We ran binary-encounter-Bethe (BEB) theory on G0W0 levels//ωB97X-D3(BJ) on gaseous AuBr2 (name: gold dibromide) (remark: not checked against measurements) and found that its maximum of the total ionization cross section σ$_{ion}$(E) for electron collisions is 14.6 Å² and its energy of the electron-impact ionisation cross-section maximum is 66 eV.
When the transition state for O diffusion into Co/Si-terminated CoSi$_2$(110) (4.9 O nm⁻² adsorbed layer with 4 atoms per cell, most weakly bound atom, between its lowest-energy site at depth 0 to 2.15 Å and that at depth 2.15 to 4.3 Å, other atoms of the layer left on the surface) is calculated with rev-vdW-DF2, the largest O-induced displacement of a host atom (all O atoms in the cell combined) is 0.74 angstrom and the energy cost of the host-lattice distortion caused by all O atoms in the cell together is 2.46 eV.
We ran DFT-LDA on a bilayer of GaSe-type Ga2SSe (S-Ga-Ga-Se from the bottom) on GaS in AbbA CbbC stacking (stacking notation starts at the bottom, capitals mark anions, common in-plane lattice imposed on the layers) (remark: not checked against measurements) and found that its ΔE relative to AbbA BaaB stacking is 0.92 meV per unit cell, its van der Waals gap (distance between facing atomic planes) is 2.965 angstrom, its electrostatic potential difference (vacuum above minus vacuum below) is 209.5 mV, its interlayer shear mode of rigid layers is 17.0 cm^-1 and its ω$_{LBM}$ (rigid layers) is 26.6 cm^-1.
When a Si atom (bonded to 3 H and N, and to Ru of the surface) of intact adsorbed SiH3(NEt2) on O(2×2)/Ru(0001) surface with hcp-site O at 1/4 ML coverage (adsorbed at a surface density of 0.99 × 10¹⁴ per cm²) is calculated with r2SCAN ΔSCF on r2SCAN+rVV10 geometries (remark: its lab check passed, but had no case like this; at best metastable, as a reacted form is lower), the BE(Si 2p3/2) relative to the Fermi edge with single-line experimental calibration is 100.50 eV.
We ran LAK on r2SCAN geometries on Br-substituted ZnTe (F-43m, Te-site dopant fraction 6.25%, dopant concentration 1.1×10²¹ cm⁻³) (periodic doping, neutral charge state, lattice vectors held at pristine r2SCAN+rVV10 values, SOC off) (remark: not checked against measurements) and found that its energy of the lowest split conduction-band-edge level in the doped crystal relative to the undoped edge is -0.315 eV, its spectral weight of the lowest sublevel of the split CBM is 86 %, its ΔE$_C$ on doping, 2nd-lowest sublevel of the split edge is 0.442 eV and its spectral weight of the second-lowest level of the split conduction band edge is 9 %.
We ran harmonic transition-state theory on RPBE//rev-vdW-DF2 on the step in which adsorbed Rh(CH$_2$CHCH$_2$)$_3$ and adsorbed O react to give adsorbed Rh(CH$_2$CHCH$_2$)$_2$(CH$_2$CHCH) and adsorbed OH on Rh(100) (remark: a bond is so stretched that an adsorbate may be little more than its pieces; the barrier may be far too high, as the path may not begin at the reactant's lowest pose) and found that its base-10 logarithm of the per-site forward rate constant in s⁻¹ at 200 °C and unit coverages is 4.5, its base-10 logarithm of the per-site forward rate constant in s⁻¹ at 300 °C and unit coverages is 5.9, its base-10 logarithm of the per-site forward rate constant in s⁻¹ at 400 °C and unit coverages is 6.8 and its log10 of the reverse rate constant in s⁻¹ at 300 °C, per site at unit coverages is 1.8.
When an extra Ti atom in amorphous Ti38B25N37 (relaxed from the largest voids, mean over sites) is calculated with PBEsol on r2SCAN geometries (remark: the same calculation in r2SCAN missed its lab check; a learned potential made the glass; other atoms move most in some hops; the glass settled further at some sites; single hops understate the barrier to diffusion), the lowest single-hop migration barrier is 2.26 eV and the E$_{sol}$ at the TS of the minimum-barrier hop (vs. bulk Ti) is 0.19 eV.
We ran PBEsol on r2SCAN geometries on a Co dopant on a Ta site in Ta$_5$N$_6$ (P6$_3$/mcm, No. 193) (lowest-energy inequivalent site) (remark: not checked against measurements) and found that its solution energy of Co relative to bulk Co and bulk Ta is 2.07 eV.
We ran PBEsol ΔSCF on r2SCAN+rVV10 geometries on an N atom (bonded to 2 C and Hf) of intact adsorbed HfCp(NMe2)3 on pristine (001) facet of m-HfO$_2$ (adsorbed at a surface density of 0.95 × 10¹⁴ per cm²) (remark: its lab check passed, but had no case like this; the surface is metastable, as it has a lower form; partly dissociated, with a bond stretched by over 18%; a bond of the surface opens) and found that its N 1s binding energy (referenced to the vacuum level of the adsorbate-free surface, calibrated to one measured line) is 402.84 eV.
When the decomposition of SiH$_3$CH$_3$* to SiH$_2$CH$_3$* + H* over silicon-terminated Mo$_3$Si(110) with preadsorbed chlorine (8.9 atoms/nm²) (A = 1.35 nm²) is calculated with r2SCAN+rVV10//rev-vdW-DF2 (remark: the same calculation in rev-vdW-DF2 missed its lab check on clean surfaces' barriers; the layer rearranges into a higher form than its reference, and a lower one may exist; only an estimate, as no saddle converged), the forward activation barrier from the adsorbed reactant is 1.01 eV, the reverse activation energy relative to the separately adsorbed products is 0.58 eV and the TS energy vs. gas-phase reactant is 0.71 eV.
We ran DFT (r2SCAN) on an In atom (neighbours O at 2.06, 2.11, 2.13, 2.25, 2.29 and 2.62 Å; nearest metal Ga at 2.92 Å; 5.06 Å from the defect) at an O vacancy holding one H (charge 0; as H on metal; the missing O was bonded to 2 Ga and 2 Zn; nearest metals Ga at 1.8 Å, Zn at 1.8 Å, Zn at 2.5 Å, Ga at 2.6 Å and Zn at 3.3 Å) in amorphous InGaZnO_x (In/Ga/Zn molar ratio 1/1/4) (remark: a learned potential made the glass; it may ionize in a larger cell; this form is never the stable one in HSE06) and found that its local s spin magnetization inside the PAW sphere is 0.003 electrons, its p-projected spin density integrated over the atomic PAW sphere is 0.001 electrons and its d component of the site-projected spin magnetisation (PAW sphere) is 0.000 electrons.
When one HF molecule in amorphous SiO2 of ordinary density, built by bond switching (at one cell's bottleneck, in a ring of 8 Si and 8 O atoms, centred 1.98 Å from the nearest atom of the undisturbed glass, closest contact H to O 1.60 Å) is calculated with transition-state theory on r2SCAN+rVV10 (remark: not checked against measurements; the glass is a bond-switching model; may hold only below about 10^3 Pa; uncertain by an order of magnitude or more; a real film may be far more permeable), the common logarithm of that cell's permeation coefficient in mol/(m s Pa) for a dilute gas at 25 °C is -17.2.
When the protonolysis reaction Ti(CH$_3$O)$_3$F(g) + CH$_3$OH(g) → Ti(CH$_3$O)$_4$(g) + HF(g) is calculated with transition-state theory with Eckart tunneling on ωB97M-V//ωB97X-D3(BJ) (remark: this method missed its lab check on rates), the decadic logarithm of the fraction of reactive collisions in the infinite-pressure limit at 100 °C is -8.5, the decadic logarithm of the fraction of reactive collisions in the infinite-pressure limit at 200 °C is -7.8, the decadic logarithm of the fraction of reactive collisions in the infinite-pressure limit at 300 °C is -7.4 and the decadic logarithm of the fraction of reactive collisions in the infinite-pressure limit at 400 °C is -7.1.
We ran r2SCAN+rVV10 on the reaction SiH3(NiPr2) → SiH3* + NiPr2* (dissociative adsorption) on uncovered Ge(100)-p(2×2) with buckled surface dimers (surface supercell of 1.28 nm²) and found that its ZPE contribution to the surface reaction barrier E$_a$, referenced to the adsorbed reactant is -0.02 eV, its ZPE correction to the apparent activation barrier, measured from the separated reactants is -0.02 eV, its zero-point energy correction to the adsorption energy before reaction is 0.00 eV and its ZPE(product) − ZPE(separated reactants) is -0.04 eV.
When the reaction CH3N(CH2)CH2CH(CH3)O* → CH3NCH2CH(CH3)O* + CH2* on Al/Cu-terminated θ-CuAl2(101) is calculated with RPBE//rev-vdW-DF2 (remark: not checked against measurements; the surface itself rearranges), the ΔE$_{rxn}$ (species adsorbed separately) is -0.23 eV.
When a wurtzite-phase Al$_{0.67}$Sc$_{0.33}$N(0001) layer between two platinum (111) contacts held at the same potential (8-cation-plane film, zigzag-chain ordered alloy, fcc Pt electrodes strained in-plane to match the film, sharp interfaces, single domain, Ta monolayer in place of the interfacial Pt plane of the top electrode, P directed toward the top interface) is calculated with TASK on r2SCAN+rVV10 geometries (remark: the same calculation in HSE06 missed its lab check; an electrode reconstructed), the electron Schottky barrier height with polarization pointing away from the interface is 2.36 eV, the electron SBH at the interface on the head side of the polarization vector is 2.20 eV, the Schottky barrier for holes Φ$_{Bp}$ (P away from the contact) is 1.58 eV and the hole barrier Φ$_h$ at the interface with positive bound polarization charge is 1.74 eV.
We ran LAK on r2SCAN geometries on P6_3mc ZnO with a substitutional Ce_Zn concentration of 8.8×10²⁰ cm⁻³ (2.08% of Zn sites) (periodic array of neutral dopants, undoped r2SCAN lattice, site symmetry m, no SOC) (remark: not checked against measurements; another form is close in energy, and other methods may prefer it; the relaxation didn't fully converge) and found that its Fermi-surface band velocity as a fraction of the undoped band's, corrected for folding by the dopant superlattice is 0.96, its Fermi-surface spectral weight of the unfolded band is 87 %, its fraction of the band's weight on cerium at the Fermi surface is 7.6 % and its percentage contribution of the replaced atom to the undoped band at the Fermi level is 0.9 %.
When a pair made of a Nb dopant on a Zr site and a Si dopant on a Zr site in monoclinic zirconia (charge-state-specific ground-state geometry) is calculated with DD-r2SCAN (remark: the supercell may bias an open shell's anisotropy; not checked against measurements), the dE_f/dε_∥ ((001) biaxial strain, tension positive, charge state -1, E$_F$ = E$_{VBM}$) is 67 meV/% and the dE_f/dε (uniaxial stress ∥ [100], tensile ε > 0, q = -1, E$_F$ = E$_{VBM}$) is -93 meV/%.
We ran HSE06 + transition-state theory with a kT/h prefactor on V_O defect in the interface region of GeO$_2$ on Ge(001) (1.9 Å into the amorphous GeO2 from interface 1, total charge 0, reaction: Ge-Ge + HF → Ge-F + H-Ge) (remark: one path at one site in one model; not checked against measurements) and found that its log10 of the ZPE-corrected forward rate constant in s⁻¹ at 125 °C is -8.8 and its log10 of the ZPE-corrected forward rate constant in s⁻¹ at 400 °C is 0.3.
When the aqueous cleavage of the Ge-Ge bond of GeH2-Ge on an edge of a ten-atom cage cut from germanium and capped with H, as on a (100) face (a cluster model of germanium) by HF (3 extra explicit H2O, [etchant] = 1 M, direct route, no adduct) is calculated with LC-ωPBE-D3(BJ)/SMD//B3LYP-D4 (remark: this method missed its lab check; the change with temperature is unreliable; ωB97M-V's barriers for Ge and SiGe are far above those from measured etch rates), the log10 k (Eyring, per bond, k in s⁻¹, 80 °C, 1 M etchant) is -14.7.
When antisite disorder in Co2Si (Pnma) (long-range order parameter 0.74, where 1 is ordered and 0 random, begun with parallel moments) is calculated with r2SCAN on PBEsol geometries (remark: any ferromagnetism of this host is weak, and may not be real; this functional tends to overestimate metals' moments), the average local moment magnitude is 0.65 Bohr magnetons and the maximum absolute atomic magnetic moment is 2.08 Bohr magnetons.
When NbOI$_2$-type TaOClI monolayer, Cl above / I below (relaxed from a polar initial structure) is calculated with DFT (r2SCAN) (remark: the same calculation in r2SCAN+rVV10 missed its lab check; it has no polar well), the metal off-center displacement along the metal–oxygen chain axis is 0.000 angstrom.
We ran DFT (r2SCAN) on SiC (silicon carbide) (F$\bar{4}$3m, No. 216) ([100] tensile test at a constant confining pressure of 4 GPa, other stresses relaxed, stress and strain measured from the hydrostatically compressed state) and found that its interatomic distance of the most elongated Si-C neighbor pair at 27.5% strain in tension is 2.035 angstrom, its interatomic distance of the most elongated Si-C neighbor pair at 30% strain in tension is 2.056 angstrom, its interatomic distance of the most elongated Si-C neighbor pair at 32.5% strain in tension is 2.077 angstrom, its interatomic distance of the most elongated Si-C neighbor pair at 35% strain in tension is 2.095 angstrom, its interatomic distance of the most elongated Si-C neighbor pair at 37.5% strain in tension is 2.112 angstrom and its interatomic distance of the most elongated Si-C neighbor pair at 40% strain in tension is 2.127 angstrom.
We ran DD-PBE0 on HSE06 geometries on Cl on O's site next to N on O's site in alpha-Al2O3 (R-3c) (charge +1, spin 1/2, about C1 symmetry, nucleus: Cl with 4 Al at 2.15 to 2.32 Å, part of the defect, 2.61 Å from the atom with the most spin) and found that its ³⁵Cl quadrupole coupling constant is 13.8 MHz and its site spin magnetisation (Voronoi-cell integration) is 0.051 electrons.
When CH3OH adsorbed on Ir(111) precovered with 2.9 PF3 per nm² (1.03 nm² cell) is calculated with rev-vdW-DF2, the shortest O-Ir distance (adsorbate O, surface Ir) is 2.26 angstrom, the intra-adsorbate C–H bond length is 1.10 angstrom, the intra-adsorbate C–O bond length is 1.45 angstrom and the intra-adsorbate O–H bond length is 0.98 angstrom.
When a shorted LaNiO$_3$(001)/BaTiO$_3$(001)/LaNiO$_3$(001) MFM stack (tetragonal P4mm ferroelectric, LaO electrode termination) (17-cation-layer film, TiO$_2$ termination, LaNiO$_3$ (cubic perovskite) strained to the film lattice, abrupt monodomain model) is calculated with r2SCAN+rVV10 (remark: this method missed its lab check; carriers spilled into the film in r2SCAN+rVV10, so barriers and fields reflect a pinned band edge, not the interface; electrons in the film probably pin an interface's barrier; includes any change in the interface's bonding), the n-type SBH difference between polarization states (away from minus toward the electrode) is 0.71 eV.
We ran optB86b-vdW on an antiparallel bilayer of GaSe-type AlSe on PtSe2 sliding from AbC AccA to AbC BaaB stacking (stacking notation starts at the bottom, capitals mark anions, common in-plane lattice imposed on the layers) (remark: not checked against measurements) and found that its in-plane lattice parameter a is 3.730 angstrom, its change in the electrostatic potential step (top vacuum minus bottom vacuum) is -85.9 mV and its switchable 2D polarization (half the absolute change in out-of-plane dipole moment per unit area) is 0.380 pC/m.
We ran DD-r2SCAN on a pair made of a Hf dopant on an In site and the O self-interstitial in InGaZnO$_4$ (IGZO) (P2/m, No. 10) (cation-ordered structure, In site coordinated by 6 O, average distance 2.19 Å, total magnetic moment 1 μB for q = +2 and 0 μB for q = +1) and found that its ΔQ (+2/+1) is 3.55 amu^½ Å and its peak atomic displacement for the +2/+1 charge-state pair is 0.19 angstrom.
We ran PBEsol on HSE06 geometries on a pair made of a Ca dopant on an Y site and a Ca dopant on an Y site in cubic yttrium oxide (Ia$\bar{3}$, No. 206) (charge -1, spin 1/2, on the Y site with 6 O at a mean 2.28 Å and the Y site with 6 O at a mean 2.28 Å, about C1 symmetry, nucleus: Ca with 6 O at 2.30 to 2.49 Å, part of the defect, 2.49 Å from the atom with the most spin) (remark: this charge is never the stable one) and found that its eQV_zz/h for ⁴³Ca is -3.65 MHz and its site spin magnetisation (Voronoi-cell integration) is -0.003 electrons.
We ran DD-PBE0 on HSE06 geometries on Pt on Ga's site in β-Ga2O3 (C2/m) (charge 0, spin 1/2, on the Ga site with 6 O at a mean 2.00 Å, about C1 symmetry, nucleus: O with 2 Ga at 1.84 to 1.95 Å and 1 Pt at 2.02 Å, 2.02 Å from the atom with the most spin) and found that its ¹⁷O A$_{iso}$ is -12.4 MHz, its anisotropic part b of the ¹⁷O hyperfine interaction (A∥ = a$_{iso}$ + 2b) is -3.01 MHz, its ¹⁷O C$_Q$ is 6.95 MHz and its site spin magnetisation (Voronoi-cell integration) is 0.015 electrons.
When an O atom (neighbours Ga at 1.88 Å (which has 5 O), Ga at 2.01 Å (5 O), In at 2.23 Å (5 O), In at 2.65 Å (6 O)) in amorphous indium-gallium oxide (1:5 In:Ga) (undefected host, quenched structure no. 5, broadening width 1 eV, energies corrected to reproduce the experimental peak in ZnO) is calculated with r2SCAN with half a core hole (remark: not checked against measurements; a learned potential made the glass), the O K-edge absorption intensity at the top of peak 1 of 3 (as a cross section) is 1.22 Mb, the maximum cross-section σ$_{max}$ of O K-edge absorption peak 2 of 3 is 0.99 Mb and the oxygen K-edge X-ray absorption cross section at peak 3 of 3 is 0.93 Mb.
We ran DFT (r2SCAN) on Si substituting for Co at the coincidence interface of B20 CoSi(001) with Ti-terminated TiN(111) (one antisite atom per 1.15 nm², 6:15 coincidence of surface cells, 0° rotation, TiN strained by 1.5% and -2.4%) (remark: not checked against measurements; an idealized interface, with no sites tried inside the TiN; r2SCAN probably overstates its magnetism; the host has moments that may be an artifact; the interface was relaxed in a higher electronic state) and found that its solute binding energy at the most stable site relative to a substitutional site in bulk CoSi, negative if bound is -1.69 eV.